DFT results

Task: estimate the PBEsol result for neutral Si on the C site (Si$_{C}$) (next to 4 Si) in TiSi$_{2}$C$_{3}$ (P3m1) (54-atom cell, from the pure elements).
Answer: formation energy 2.41 eV

Q: What does r2SCAN+SOC give for the (001) surface plane of BaSr$_{2}$Pd (Cmcm) (15.5 Å film)?
A: The surface formation energy is 0.35 J/m².

Q: What does WC give for Zr3Zn3N (Fd-3m) (remark: doubtful: it includes the strain energy of another functional's geometry)?
A: The formation energy is -0.95 eV/atom.

Task: estimate the SevenNet-l3i5 (machine-learned potential) result for MnPd$_{10}$ (C2/m) (remark: without LO-TO splitting).
Answer: highest Γ-point phonon frequency 200 cm-1

Task: estimate the HSE06 result for Rh substituting for Si in MgCu2SiSe4 (Pmn21) (1 in 4) (remark: doubtful: it includes the strain energy of another functional's geometry).
Answer: substitution energy E$_{sub}$ 2.14 eV

Task: estimate the r²SCAN result for Pd on the Pt site (Pd$_{Pt}$) (site 1 of 4) in Mg$_{2}$ZrPt$_{9}$ (P4/mmm) (1 in 18).
Answer: substitution energy E$_{sub}$ 0.27 eV

Q: What does r2SCAN+D3(BJ) give for Ca$_{2}$Sc$_{2}$Sb$_{2}$P (I4/mmm)?
A: The density of states within about 0.4 eV of the Fermi energy is 0.622 states/eV per atom.

Q: What does PBEsol give for the (110) surface plane of MgNbCo$_{2}$ (P4/mmm) (6.4 Å film)?
A: The work function Φ is 4.44 eV.

Task: estimate the LDA+U result for MnCuO$_{2}$ (I4$_{1}$22).
Answer: total magnetic moment per atom 1.00 Bohr magnetons per atom

Q: What does r²SCAN give for ordered In$_{0.5}$Ga$_{0.5}$P$_{0.5}$Sb$_{0.5}$ (P3m1)?
A: The a is 4.241 Å and the c lattice constant is 6.991 Å.

Task: estimate the r²SCAN result for a neutral H interstitial (H$_{i}$) in Cs$_{2}$AgCl$_{3}$ (Pnma) (48-atom cell, from the pure elements).
Answer: formation energy 1.55 eV

Task: estimate the r²SCAN result for Pt3Au (Pm-3m).
Answer: a 3.985 Å